Calculated properties

SnSiO4 (Pc) by DFT-LDA => electron effective mass 0.57 m_e
Bi2Se2Te, freestanding sheet by GGA-PBEsol => calculated E_g^dir 1.317 eV
ordered Hf0.5Zr0.5S2, freestanding sheet, ε_xx = +3.6%, other strain components zero, x ∥ shortest lattice vector by GGA-PBE => valence band maximum below the vacuum level 6.5 eV
Ag-Ga-Sn compound AgGaSn (I4mm), (001) in-plane biaxial strain of +1% by MACE-MPA-0 (machine-learned potential) => volume per atom 22 Å³/atom
CdCaPCl (Pmm2) by PET-OMat-S (machine-learned potential) => E_f -1.1 eV/atom
Ga2Al2PSb3 (Pm), +2.25% biaxial strain in the (001) plane by r²SCAN => strain energy 10.14 meV/atom, half-trace of the in-plane stress tensor (compression negative) 2.666 GPa
TaTiCN (P4/mmm), lattice parameters set to TiHfCN values by GGA-PBE => calculated bandgap energy 0.0 eV
indium orthophosphate (InPO4) (Pnma), uniaxial strain ∥ [010]: +2.4%, transverse dimensions constant by r²SCAN => average nearest-neighbor distance ⟨d_NN⟩ 1.623 Å, shortest center-to-vertex distance in the In coordination polyhedron 2.059 Å, largest In–ligand distance in the first coordination shell 2.319 Å